Computed values

HSEsol predicts that the (11-20) surface plane of rhombohedral LaNiO3 in #167 (10.8 Å thick film) (remark: doubtful: this k-mesh is coarse for a metal) has a work function of 5.94 eV.